Relaxed structures from a DFT study of these cases:
- bulk wurtzite Al0.67Sc0.33N; ordered alloy with zigzag chains of the rarer cation, stress-free
- bulk bcc Mo; stress-free
- a shorted capacitor of wurtzite Al0.67Sc0.33N (0001) between Mo(110) electrodes; 8 cation planes thick, ordered alloy with zigzag chains of the rarer cation, bcc Mo strained to fit the film, single domain

They can include metastable forms, forms that only their symmetry keeps from distorting, and reference structures, such as a clean host or a free molecule. Many lattices were held, and may come from another functional. Learned potentials proposed many of the starting structures, and made any amorphous part.

A periodic stack of film and electrode (42 Al, 9 Ga, 60 Mo, 72 N and 21 Sc atoms), relaxed in r2SCAN+rVV10 with its third lattice vector free:
204
Lattice="5.6364 0 0 -2.8182 14.7152 0 0.245 -2.826 31.4368" pbc="T T T"
Al -0.03 6.527 -0.001
N 2.898 1.793 1.784
N 0.041 3.096 1.806
N 2.897 7.954 1.841
N 3.025 11.633 1.785
N 0.181 12.849 1.769
N 0.086 6.614 1.863
N 5.484 0.008 2.023
N 2.633 4.856 2.035
N -0.108 9.758 2.013
Sc 1.962 -0.058 2.268
Sc 2 9.8 2.288
Sc -0.925 4.877 2.401
Al -0.944 8.086 2.436
Al -0.87 11.448 2.445
Al 1.929 13.017 2.434
Al 4.656 1.662 2.462
Al 1.826 3.19 2.453
Al 1.854 6.538 2.482
N 4.59 1.759 4.323
N 1.76 3.071 4.319
N -1.014 7.992 4.315
N -0.983 11.555 4.309
N 1.829 12.899 4.302
N 2.048 -0.045 4.432
N 1.795 6.643 4.351
N 2.063 9.783 4.447
N -0.812 4.87 4.522
Sc -0.035 -0.023 4.823
Sc -0.02 9.766 4.828
Al 2.815 1.631 4.929
Sc 2.736 4.855 4.883
Al 0.008 6.549 4.948
Al 2.844 8.104 4.925
Al 2.867 11.45 4.919
Al 0.044 13.009 4.917
Al -0.007 3.192 4.954
N 2.896 1.736 6.805
N 0.081 3.094 6.821
N 0.085 6.646 6.818
N 2.909 8.006 6.805
N 2.925 11.554 6.794
N 0.104 12.91 6.79
N 5.509 -0.029 6.975
N 2.672 4.865 7.015
N -0.118 9.775 6.985
Sc 1.952 -0.042 7.375
Al 4.681 1.642 7.422
Al 1.86 3.18 7.439
Sc -0.876 4.872 7.379
Al 1.868 6.559 7.426
Al -0.946 8.1 7.42
Sc 1.962 9.784 7.375
Al -0.931 11.459 7.409
Al 1.883 13.002 7.406
N 4.604 1.749 9.295
N 1.786 3.081 9.309
N 1.79 6.658 9.296
N -1.026 7.994 9.292
N -1.018 11.566 9.284
N 1.797 12.9 9.279
N 2.03 -0.035 9.515
N -0.797 4.87 9.53
N 2.034 9.781 9.526
Sc -0.074 -0.033 9.84
Sc -0.076 9.778 9.837
Al 2.837 1.654 9.939
Al 0.013 3.175 9.94
Sc 2.733 4.871 9.852
Al 0.019 6.565 9.93
Al 2.841 8.081 9.928
Al 2.847 11.479 9.924
Al 0.03 12.993 9.925
N 2.92 1.759 11.813
N 0.097 3.068 11.816
N 0.102 6.673 11.801
N 2.921 7.969 11.798
N 2.928 11.593 11.797
N 0.113 12.889 11.798
N 5.48 -0.029 11.956
N 2.652 4.87 11.986
N -0.159 9.776 11.964
Sc 1.954 9.78 12.245
Sc 1.937 -0.037 12.288
Sc -0.876 4.875 12.278
Al 4.693 1.631 12.446
Al 1.871 3.189 12.444
Al 1.866 6.551 12.443
Al -0.948 8.099 12.431
Al -0.936 11.458 12.423
Al 1.88 13.021 12.438
N 4.637 1.717 14.336
N 1.813 3.088 14.332
N 1.796 6.655 14.333
N -1.013 8.002 14.316
N 2.057 9.777 14.326
N -0.994 11.555 14.304
N 1.819 12.931 14.33
N 2.025 -0.034 14.387
N -0.782 4.878 14.373
Sc 0.014 9.774 14.821
Sc 0.001 -0.034 14.94
Al 2.835 1.604 14.906
Al 0.006 3.227 14.885
Sc 2.797 4.876 14.856
Al -0.004 6.528 14.908
Al 2.83 8.138 14.887
Al 2.839 11.421 14.856
Al 0.009 13.035 14.893
N 2.852 11.423 16.737
N 2.856 1.605 16.815
N -0.002 3.236 16.772
N -0.024 6.548 16.824
N 2.834 8.136 16.796
N 0.011 13.016 16.795
N 0.049 9.764 16.95
N 2.756 4.88 16.992
N 0.016 -0.036 17.134
Ga 1.993 -0.051 17.503
Ga 4.715 1.684 17.543
Ga 1.85 3.184 17.504
Ga -0.917 4.884 17.459
Ga 1.818 6.575 17.513
Ga -0.97 8.155 17.536
Ga 1.997 9.806 17.459
Ga -0.953 11.397 17.498
Ga 1.847 12.956 17.5
Mo 0.091 -0.085 19.569
Mo 2.048 4.782 19.803
Mo 0.092 7.175 19.922
Mo -1.836 9.806 19.945
Mo 0.945 9.775 19.917
Mo 1.005 2.398 19.992
Mo 2.902 7.332 19.962
Mo -0.877 12.242 20.05
Mo 1.953 12.177 20.045
Mo 2.85 -0.07 20.056
Mo 3.839 2.351 20.067
Mo -0.852 4.777 20.097
Mo 4.792 1.146 22.146
Mo 1.028 6.045 22.11
Mo 3.798 6.057 22.129
Mo -0.857 8.505 22.098
Mo 1.932 8.511 22.077
Mo 2.889 10.94 22.145
Mo 0.994 -1.283 22.193
Mo 3.888 -1.282 22.157
Mo 1.923 1.115 22.154
Mo 0.127 3.587 22.16
Mo 2.869 3.595 22.163
Mo 0.056 10.961 22.161
Mo 0.06 7.273 24.319
Mo 2.87 7.281 24.335
Mo -1.847 9.734 24.34
Mo 0.094 -0.088 24.415
Mo 2.914 -0.071 24.397
Mo 1.032 2.374 24.414
Mo 3.87 2.378 24.377
Mo -0.871 4.821 24.358
Mo 1.951 4.821 24.362
Mo 0.994 9.722 24.363
Mo -0.851 12.198 24.363
Mo 1.94 12.182 24.396
Mo 0.976 6.052 26.55
Mo 3.795 6.058 26.519
Mo -0.953 8.516 26.522
Mo 1.059 -1.309 26.64
Mo 3.856 -1.315 26.629
Mo 0.133 3.61 26.622
Mo 2.956 3.605 26.593
Mo 1.884 8.491 26.612
Mo 0.025 10.926 26.598
Mo 2.867 10.951 26.576
Mo 4.849 1.135 26.651
Mo 2.029 1.174 26.652
Mo -0.287 7.483 28.637
Mo 4.705 -2.439 28.708
Mo 2.082 4.767 28.714
Mo 0.303 -0.177 28.814
Mo 4.103 2.34 28.752
Mo -0.849 5.007 28.849
Mo 0.967 9.719 28.768
Mo -0.873 12.006 28.831
Mo 2.951 -0.045 28.853
Mo 1.023 2.452 28.886
Mo 2.544 7.083 28.925
Mo -2.045 9.707 28.897
N 4.675 -0.985 30.526
N -0.656 8.79 30.484
N 1.807 0.173 30.675
N 1.96 3.808 30.71
N 2.144 10.097 30.655
N -0.629 2.087 30.946
N -0.769 5.146 30.907
N 2.382 6.987 31.127
N -0.575 11.836 31.145
Sc 5.818 -2.769 31.296
Sc 2.9 2.007 31.31
Sc 0.272 6.917 31.27
Al 2.964 -1.198 31.367
Al 0.091 0.413 31.404
Al 3.082 5.246 31.396
Al 3.179 8.65 31.38
Al 0.327 10.215 31.354

A periodic stack of film and electrode (42 Al, 9 Ga, 60 Mo, 72 N and 21 Sc atoms), relaxed in r2SCAN+rVV10 with its third lattice vector free:
204
Lattice="5.6364 0 0 -2.8182 14.7152 0 2.2976 -4.4634 31.417" pbc="T T T"
Ga 2.647 5.153 0.041
Ga 2.763 11.345 0.023
Ga 2.767 8.166 0.069
Ga -0.106 9.775 0.067
N 2.893 1.831 1.748
N 0.074 3.149 1.718
N 5.394 0.026 1.845
N -0.029 6.646 1.934
N 2.905 11.624 1.897
N 0.111 12.831 1.866
N 2.618 4.932 1.989
N 2.84 8.019 2.012
Sc 1.882 -0.028 2.092
N -0.241 9.765 2.074
Al 4.656 1.682 2.373
Al 1.842 3.237 2.383
Sc 4.69 4.863 2.412
Sc 1.866 9.824 2.37
Al 1.858 13.079 2.432
Al 1.78 6.574 2.509
Al -0.971 11.459 2.505
Al -1.029 8.115 2.56
N 4.588 1.798 4.247
N 1.751 3.133 4.262
N 1.793 12.977 4.313
N 1.993 0.005 4.389
N 1.736 6.652 4.38
N -1.064 8.027 4.419
N -1.045 11.586 4.363
N 4.783 4.89 4.526
N 1.975 9.821 4.529
Sc 5.58 0.028 4.842
Al 2.796 1.664 4.863
Al -0.017 3.213 4.93
Sc 2.703 4.883 4.926
Sc -0.101 9.814 4.926
Al 2.799 11.509 4.946
Al -0.01 13.073 4.897
Al -0.042 6.566 4.99
Al 2.772 8.13 4.966
N 2.883 1.787 6.759
N 0.067 3.112 6.8
N 2.85 8.029 6.845
N 2.873 11.602 6.822
N 0.059 12.956 6.789
N 0.036 6.662 6.86
N 5.474 0.01 6.985
N 2.635 4.897 7.041
N -0.181 9.812 7.056
Sc 1.922 0.012 7.355
Al 4.651 1.677 7.421
Al 1.837 3.202 7.443
Sc 4.728 4.879 7.393
Sc 1.917 9.824 7.382
Al -0.983 11.518 7.435
Al 1.834 13.051 7.421
Al 1.82 6.583 7.463
Al -1.002 8.12 7.455
N 4.567 1.783 9.297
N 1.751 3.108 9.316
N 1.746 6.68 9.333
N -1.074 8.022 9.328
N -1.062 11.613 9.313
N 1.755 12.948 9.299
N 1.994 0.007 9.482
N 4.8 4.892 9.524
N 1.989 9.818 9.522
Sc 5.545 0.006 9.849
Sc -0.114 9.816 9.841
Al 2.798 1.673 9.943
Al -0.027 3.209 9.946
Sc 2.705 4.897 9.871
Al -0.033 6.582 9.945
Al 2.786 8.124 9.943
Al 2.795 11.512 9.93
Al -0.018 13.052 9.934
N 2.875 1.771 11.818
N 0.051 3.11 11.819
N 0.039 6.681 11.814
N 2.856 8.022 11.813
N 2.871 11.614 11.803
N 0.058 12.956 11.809
N 5.469 0.006 11.98
N 2.625 4.904 12.017
N -0.193 9.81 11.992
Sc 1.911 9.821 12.318
Al 4.655 -1.66 12.434
Sc 1.902 0.004 12.394
Al 4.654 1.666 12.446
Al 1.829 3.211 12.439
Sc 4.725 4.898 12.355
Al 1.81 6.592 12.442
Al 4.632 8.122 12.427
Al -0.985 11.506 12.411
N 4.584 -1.753 14.309
N 4.582 1.757 14.322
N 1.758 3.107 14.309
N 1.718 6.703 14.319
N 4.546 8.015 14.3
N -1.052 11.609 14.277
N 4.805 4.893 14.494
N 2.001 9.822 14.452
N 1.982 0.01 14.552
Sc 2.699 4.913 14.816
Sc -0.097 9.806 14.781
Al 2.801 -1.686 14.936
Sc 5.538 -0.001 14.942
Al 5.618 3.215 14.929
Al -0.059 6.587 14.947
Al 2.776 8.139 14.921
Al 2.809 11.498 14.893
Al 2.81 1.692 14.96
N 2.895 -1.81 16.804
N 2.917 1.817 16.845
N 5.702 3.106 16.796
N -0.021 6.699 16.843
N 2.834 8.035 16.816
N 2.908 11.591 16.757
N 2.561 4.923 16.911
N -0.167 9.797 16.879
N 5.47 -0.013 17.118
Sc 1.904 9.842 17.345
Sc 1.97 -0.008 17.407
Al 1.836 3.254 17.44
Sc 4.664 4.875 17.39
Al 1.77 6.578 17.411
Al 4.614 8.201 17.445
Al -0.951 11.429 17.424
Al 4.676 -1.723 17.46
Al 4.696 1.692 17.5
Mo 5.357 -0.047 19.726
Mo 1.734 4.913 19.864
Mo 3.48 2.414 19.988
Mo 0.671 2.507 19.968
Mo -0.159 7.272 19.975
Mo 2.664 7.433 19.973
Mo 0.644 9.853 20.015
Mo 4.409 -2.458 20.091
Mo 1.609 -2.4 20.083
Mo 3.563 9.88 20.071
Mo 2.546 -0.026 20.161
Mo 4.49 4.867 20.152
Mo 3.525 -1.2 22.238
Mo 6.286 -1.215 22.238
Mo 1.568 1.21 22.161
Mo 4.455 1.242 22.157
Mo 2.547 3.671 22.159
Mo 5.425 3.685 22.162
Mo 0.738 6.151 22.152
Mo 3.512 6.158 22.157
Mo 1.65 8.607 22.159
Mo 4.489 8.605 22.186
Mo 2.567 11.033 22.228
Mo -0.239 11.056 22.256
Mo 2.572 0.012 24.441
Mo 0.688 2.455 24.406
Mo 3.513 2.452 24.352
Mo 1.658 4.914 24.377
Mo 4.45 4.903 24.373
Mo -0.226 7.366 24.377
Mo 2.587 7.37 24.397
Mo 3.518 9.828 24.427
Mo 1.608 -2.446 24.466
Mo 4.44 -2.435 24.478
Mo 5.394 0.007 24.455
Mo 0.702 9.83 24.453
Mo 1.666 1.271 26.646
Mo 2.563 3.705 26.592
Mo 5.387 3.691 26.565
Mo 0.666 6.135 26.592
Mo 3.537 6.14 26.618
Mo 1.653 8.553 26.628
Mo 4.453 8.595 26.642
Mo 2.559 -3.65 26.704
Mo 5.385 -3.656 26.704
Mo 3.486 -1.211 26.676
Mo 6.318 -1.185 26.704
Mo 4.464 1.256 26.668
N 5.333 -3.698 28.719
Mo 1.622 4.837 28.694
Mo 5.399 0.065 28.801
Mo 3.71 2.54 28.83
Mo 6.422 2.493 28.839
Mo 4.361 4.921 28.827
Mo 2.534 7.237 28.818
Mo 0.856 9.818 28.807
Mo -0.055 7.336 28.856
Mo 3.778 9.491 28.913
Mo 4.14 -2.124 29.031
Mo 2.377 0.066 28.965
Mo 7.039 -2.557 29.186
N 3.941 -0.492 30.343
N 3.913 7.99 30.336
N 6.643 0.946 30.472
N 1.214 3.806 30.75
N 1.259 6.862 30.71
N 3.987 2.251 30.923
N 4.085 5.271 31.145
Ga 2.298 -4.201 31.15
Ga 5.334 -2.94 31.236
Ga 2.402 -1.445 31.212
N 1.388 10.107 31.176
Ga 2.168 2.244 31.408
Ga 2.241 8.419 31.363
